Formula  Space group  Theory  Electronic DOS in a window of about ±0.2 eV centered on the Fermi energy [states/eV per atom]  Mean Fermi speed [10⁵ m/s]  Relative energy (rocksalt phase = 0) [meV atom⁻¹]
lutetium monosulfide  #194  PBE+D3(BJ)  0.579  4.648  102.5